r2SCAN+rVV10 predicts that TiN(111), with a full layer of F in the places of the next N (remark: an idealized termination) has a d-band center of surface-layer Ti relative to the Fermi level of 0.63 eV.